Compound & Space group & System & Functional & Remark & Result \\
\hline
aluminum replacing zirconium paired with a vacancy of oxygen at the 180-degree domain wall on (010) in polar orthorhombic (Pca21) ZrO$_{2}$ & - & Pbca-like wall with tetragonal mode reversed and polar layers in registry, q = +1, defect pair at (0, 0, 0) and (0.25, -0.25, -0.25) in the nonpolar parent cell, 3-fold coordinated O site, one pair per 54 Å² of wall, wall motion with O passing through the cation plane & r2SCAN+rVV10 & not checked against measurements; the defect partly reverses its neighbours; a lower path may be missing; a well on the path isn't counted; uncorrected for its images' field, which can attract the wall & maximum cumulative energy rise as the domain wall passes the defect, easier direction 1.145 eV; overall DW propagation barrier across the defect site (harder direction) 1.591 eV \\
gaseous RuHF & - & name: fluorohydridoruthenium & ωB97X-D3(BJ) & a ground state's spin is unsure & harmonic normal-mode frequency no. 1 of 3 counted from the lowest 270 1/cm; harmonic normal-mode frequency no. 2 of 3 counted from the lowest 607 1/cm; harmonic normal-mode frequency no. 3 of 3 counted from the lowest 1869 1/cm \\
amorphous form of Ga$_{2}$O$_{3}$ & - & Ga atom (neighbours O at 1.86, 1.88 and 1.90 Å; H at 1.56 Å; nearest metal Ga at 2.90 Å; 1.56 Å from the defect) at an O vacancy holding two H (charge 0; as two H on metals; the missing O was bonded to 3 Ga; nearest metals Ga at 1.7 Å, Ga at 1.9 Å, Ga at 2.1 Å, Ga at 2.9 Å and Ga at 3.2 Å) & LAK on r2SCAN geometries & such values missed their lab check; a learned potential made the glass & ⁷¹Ga quadrupole coupling C_Q (eQV_zz/h) 29.8 MHz; η$_{Q}$ 0.09 \\
pristine Ru(0001) & - & HfI4 adsorbed, 1.01 nm² surface unit cell & RPBE//r2SCAN+rVV10 & not checked against measurements & energy change on adsorption of the intact molecule (negative if bound) -2.22 eV \\
Sr_i in a-SiN:H ([H] = 20 at.%) & - & electron chemical potential at midgap & PBEsol on r2SCAN geometries & not checked against measurements; the glass is a bond-switching model; no lower charge was tried; the guest binds to a flaw of the glass in some cells & energetically favoured charge state 0.00 e \\
otherwise H-covered Si(001)-2×1, with one Sn atom just under the site & - & reaction Si2H6(g) → SiH3* + SiH3* (dissociative adsorption) at the two atoms of one dimer (bare Si and bare Si), 2.36 nm² cell & rev-vdW-DF2//r2SCAN+rVV10 & not checked against measurements & ΔE$_{ads}$ before reaction (negative if bound) -0.45 eV; overall reaction energy, from the separated reactants to the product -2.41 eV \\
the reaction Ti(CH3CH(CH3)OH)(CH3CH(CH3)O)2(NH2)* → Ti(CH3CH(CH3)O)2(NH2)* + CH3CH(CH3)OH* on N/Ti-terminated TiN(100) & - & - & harmonic transition-state theory on rev-vdW-DF2 & this method missed its lab check on barriers & log10(k$_{f}$/s⁻¹) at 200 °C 7.5; log10(k$_{f}$/s⁻¹) at 300 °C 8.5; log10(k$_{f}$/s⁻¹) at 400 °C 9.3; 300 °C reverse rate constant per site at unit coverages, log10(k/s⁻¹) 10.7 \\
aqueous [BOF(OH)2]²⁻ & - & tetrahedral, singlet & B3LYP-D4/C-PCM with no outer waters & - & highest ν$_{harm}$ 3836 1/cm \\
HCl adsorbed on Al/Sc-terminated Al3Sc(111) & - & - & rev-vdW-DF2 & some starts fell apart, so it may be short-lived & minimum bond length from adsorbed-species chlorine to surface scandium 2.83 Å; Cl–H bond length in the adsorbate 1.30 Å \\
gaseous MnBr(CO)2 & - & name: bromodicarbonylmanganese & binary-encounter-Bethe (BEB) theory on Hartree-Fock orbitals with an ωB97M-V threshold & not checked against measurements; Hartree-Fock's electronic state may differ from DFT's & maximum total ionisation cross section by electron impact 11.9 Å²; peak position of the electron-impact ionization cross section 80 eV \\
gas-phase dissociation GaMe2(NH2) → GaMe(NH2) + CH3 & - & - & PBE0-D3(BJ)//ωB97X-D3(BJ) & not checked against measurements & D_0 3.18 eV \\
H-terminated Si(001)-(2×1) with rebonded SB steps & - & reaction H* + H* → H2(g) (recombinative desorption) at the two atoms of the upper terrace's last dimer (Si-H and Si-H), surface cell area 4.73 nm² & transition-state theory on HSE06-D3(BJ)//r2SCAN+rVV10 & r2SCAN+rVV10 missed its lab check on barriers; a bare dimer is flat rather than buckled in some state & log10 of the rate constant in s⁻¹ at 400 °C -5.4; log10 of the rate constant in s⁻¹ at 600 °C -1.0; log10 of the rate constant in s⁻¹ at 800 °C 1.7; log10 of the rate constant in s⁻¹ at 1000 °C 3.6 \\
C2H6 adsorbed on Si-terminated TiSi(210) (axes b < c < a) & - & - & r2SCAN+rVV10//rev-vdW-DF2 & the same calculation in rev-vdW-DF2 missed its lab check & adsorption energy (negative values indicate binding) -0.40 eV; formation energy referenced to gas-phase CH$_{4}$ and H$_{2}$ 0.40 eV \\
amorphous form of In$_{2}$O$_{3}$ & - & In atom (bonded to 5 O; 3.35 Å from the defect) at an O vacancy (charge 0; the missing O was bonded to 3 In; nearest metals In at 1.7 Å, In at 2.1 Å, In at 2.3 Å, In at 3.3 Å and In at 4.0 Å) & DFT (r2SCAN) & such values missed their lab check, which had only other elements; a learned potential made the glass; the structure isn't a minimum in HSE06; it may ionize in a larger cell & QCC C_Q for In-115 191 MHz; η$_{Q}$ 0.82 \\
Rh cluster with 4 atoms on Pt(111) & - & no reaction with the surface & DFT (PBEsol) & the same calculation in r2SCAN+rVV10 missed its lab check; its magnetic state differs between methods & energy of the heaped or upright form less the flat-lying form 0.89 eV \\
gas-phase dissociative ionization e⁻ + Rh(acac)(C2H4) → Rh(acac)⁺ + C2H4 + 2 e⁻ & - & acac: acetylacetonato & PBE0-D3(BJ)//ωB97X-D3(BJ) & not checked against measurements & thermochemical threshold at 0 K 8.77 eV \\
CH$_{3}$C(O)CHCHCHCH* + O* → CH$_{3}$C(O)CHCHCHC* + OH* on Rh(211) & - & - & RPBE//rev-vdW-DF2 & not checked against measurements & reaction energy with each species adsorbed separately -0.75 eV \\
α-cristobalite SiO2(101) with 4.9 single silanols per nm² & - & C atom (in C6H19N3Sb; bonded to 3 H and N; C-N 1.45 Å; one of 4 alike) of reacted Sb(NMe2)3 (turned into C6H19N3Sb (with H from the slab, on O)), coverage 0.61 per nm² & r2SCAN ΔSCF on r2SCAN+rVV10 geometries & its lab check passed, but had no case like this; other products may be lower; less sure, as electrons probably drifted into a level that the hole pulls down & C 1s BE (vs. E$_{vac}$ of the adsorbate-free surface, one-point calibration to experiment) 291.29 eV \\
bare Cu(111) surface & - & C atom (bonded to H and 2 N; C-N 1.32 to 1.34 Å) of intact adsorbed 1,2,4-triazole, surface coverage 1.14 nm⁻² & r2SCAN on r2SCAN+rVV10 geometries & a charge-transfer final state, so the main line may lie higher & Bader charge on C in the core-hole state, including the charge of the hole -0.25 e; Bader electrons gained by the adsorbate upon core-hole creation (overestimates the charge transfer) 0.78 \\
(012) twin boundary of NiSi in its MnP-type structure & - & - & RPBE & not checked against measurements & grain-boundary energy, γ$_{GB}$ 0.812 J/m^2 \\
the reaction Ni(CH2CHCH)(Cp)* → Ni(Cp)* + CH2CHCH* on Si-terminated NiSi2(111) & - & - & rev-vdW-DF2 & DFT didn't follow the whole path & Ni-C bond length in the transition state (breaking bond) 2.30 Å; magnitude of the TS imaginary frequency with the slab atoms held fixed 72 1/cm; net Bader charge of the adsorbate at the transition state -1.71 e; zero-point energy correction to the forward activation energy -0.01 eV \\
MgO & Fm-3m & N on O's site next to a vacancy of O, in its lowest form at each charge & DFT (r2SCAN) & not checked against measurements & min eig(P$_{ij}$), elastic dipole tensor, q = -1, E$_{F}$ − E$_{VBM}$ = 0 (positive for expansion) 6.7 eV; middle eigenvalue of the elastic dipole tensor, charge state -1, E$_{F}$ at the valence band maximum (positive for lattice expansion) 7.3 eV; highest elastic dipole principal value for the defect with charge -1, Fermi level at the top of the valence band (expansion positive) 7.5 eV \\
amorphous InGaZnO4 & - & O atom (neighbours Ga at 1.83 Å (which has 4 O), Zn at 1.89 Å (4 O), Zn at 2.20 Å (4 O), In at 2.30 Å (6 O); 2.82 Å from the defect) at an O vacancy holding two H (charge +1; as two H on metals; the missing O was bonded to 1 Ga and 2 Zn; nearest metals Zn at 1.7 Å, Zn at 2.6 Å, Ga at 3.5 Å, Zn at 3.5 Å and Zn at 3.5 Å) & DFT (r2SCAN) & a learned potential made the glass; this form is never the stable one in HSE06 & ¹⁷O isotropic hyperfine coupling constant -23.7 MHz; principal ¹⁷O hyperfine coupling constant of smallest magnitude -16.0 MHz; ¹⁷O hyperfine coupling A$_{yy}$ (intermediate-magnitude principal value) -16.2 MHz; largest-magnitude principal component of the oxygen-17 hyperfine interaction -38.9 MHz \\
bare Ir(111) surface & - & Cl atom (in ClP; bonded to P) of reacted PCl3 (split into ClP (on Ir) and 2 × Cl (on Ir)), surface coverage 0.98 nm⁻² & r2SCAN on r2SCAN+rVV10 geometries & other products may be lower & Bader charge on Cl in the ground state -0.52 e; Bader charge on Cl in the core-hole state, including the charge of the hole 0.02 e; Bader electrons gained by the adsorbate upon core-hole creation (overestimates the charge transfer) 0.86 \\